DFT results

Compound  Space group  Method  Remark  Formation energy [eV per atom]
monoclinic Y$_5$InN$_6$  C2/m  GGA-PBE  -  -1.39
monoclinic Hf$_3$GeO$_8$  C2/m  GGA-PBE  -  -2.93
2H-CuGaO2  P63/mmc  GGA-PBEsol  -  -1.41
NaAgCl2  Pmmn  r²SCAN  doubtful: it includes the strain energy of another functional's geometry  -1.36